Calculated properties

Calculations on Ga2 Rh1 Zr2 (C2/m) with DFT-r2SCAN yield a real dielectric function ε_1(633 nm) of -1.1 and an imaginary part of the dielectric function at 633 nm of 16.
With r2SCAN+rVV10, we obtain for PdAlTe2 (R3m) a real dielectric function ε_1(633 nm) of 3.1 and an imaginary part of the dielectric function at 633 nm of 5.6.
Calculations on ScRhPdZn (F-43m) with DFT-r2SCAN yield a real dielectric function ε_1(633 nm) of -3.7 and an imaginary part of the dielectric function at 633 nm of 16.
Calculations on B2 Ba1 N1 Rh2 (I4/mmm) with DFT-r2SCAN yield a real dielectric function ε_1(633 nm) of 7.0 and an imaginary part of the dielectric function at 633 nm of 13.
Calculations on P3 Pd4 Zr3 (Pnma) with DFT-r2SCAN yield a real dielectric function ε_1(633 nm) of 9.3 and an imaginary part of the dielectric function at 633 nm of 23.
Calculations on La2 N1 Pd1 Ru1 (P4/mmm) with DFT-r2SCAN yield a real dielectric function ε_1(633 nm) of -4.1 and an imaginary part of the dielectric function at 633 nm of 17.
With DFT-r2SCAN, we obtain for ordered Nb3In0.75Ga0.25 (Pmmm) a real dielectric function ε_1(633 nm) of -3.5 and an imaginary part of the dielectric function at 633 nm of 27.
With DFT-r2SCAN, we obtain for ErCu4Au (F-43m) a real dielectric function ε_1(633 nm) of 3.9 and an imaginary part of the dielectric function at 633 nm of 11.
Calculations on Al6 Pt1 Si4 Y2 (R-3m) with DFT-r2SCAN yield a real dielectric function ε_1(633 nm) of 7.9 and an imaginary part of the dielectric function at 633 nm of 25.
Calculations on Au1 Mg6 Pt1 (R-3m) with DFT-r2SCAN yield a real dielectric function ε_1(633 nm) of 2.3 and an imaginary part of the dielectric function at 633 nm of 24.
Calculations on tI32-BaGe3 with DFT-r2SCAN yield a real dielectric function ε_1(633 nm) of -2.1 and an imaginary part of the dielectric function at 633 nm of 14.
With DFT-r2SCAN, we obtain for Cu4 Ga1 La2 Sn3 (P-4m2) a real dielectric function ε_1(633 nm) of -0.28 and an imaginary part of the dielectric function at 633 nm of 18.